First-principles data

At the r2SCAN meta-GGA level, LiMgC12 (P6/mmm) shows a calculated energy band gap of 0.00 eV.
According to PW91, BaAl2SnO6 (P4/mmm) has a volume of 11.2 Å³/atom.